[PBEsol ΔSCF on r2SCAN+rVV10 geometries] clean cubic TaN(100) in a distorted geometry, surface Ta atom (bonded to 5 N, and to C of the adsorbate; 0.7 Å below the adsorbate-free surface's top heavy atom) beside intact adsorbed SiMe3(NHSiMe3), coverage 0.65 per nm² (remark: its lab check passed, but had no case like this; the thin slab distorts; the surface is metastable, as it has a lower form; the slab is probably too thin, so it may be 0.4 eV off; its calibration, in a metal, may not carry over; at best metastable, as a reacted form is lower): BE(Ta 4f7/2) relative to the Fermi edge with single-line experimental calibration = 23.77 eV